Formula	Space group	Case	Theory	Remark	Result
VZr<sub>2</sub>N<sub>3</sub>	Immm	-	PBE	-	net magnetization 0.2 μ_B/atom
Bi<sub>2</sub>Se	P-3m1	-	GFN1-xTB (tight binding)	doubtful: it relaxed to a cell whose proportions differ from the given one's by over 8%	average volume per atom 28 Å^3/atom
ReThB<sub>4</sub>	Cmmm	+1% (001) biaxial strain	r2SCAN	-	unit cell dimension a 7.554 angstrom; cell length b 9.669 angstrom; c-axis length 3.716 angstrom; density ρ 11.29 g/cm^3; average nearest-neighbor distance 2.038 angstrom; minimum first-shell coordination distance d<sub>min</sub> of Re 2.332 angstrom
ordered ZnS<sub>0.5</sub>Se<sub>0.5</sub>	I-42m	-	PBEsol	-	E<sub>f</sub> -0.7 eV per atom
SiPb	I-4m2	-	PW91	-	DOS within ~0.2 eV of E<sub>F</sub> 0.491 states/eV per atom; average Fermi velocity 11.59 10⁵ m/s
HfGeSiS<sub>6</sub>	P2	-	LDA	doubtful: it relaxed to a cell whose proportions differ from the given one's by over 8%	average volume per atom 30 Å^3/atom
SrKCO<sub>3</sub>F	P-6m2	(11-20) in-plane biaxial strain of +3%, no out-of-plane cell relaxation	PBE	-	energy relative to the unstrained structure 7.652 meV per atom; ⟨σ<sub>∥</sub>⟩ (tension positive) 2.580 GPa
rock salt magnesium selenide	Fm-3m	-	WC	doubtful	hole conductivity effective mass (directional harmonic mean) 0.341 mₑ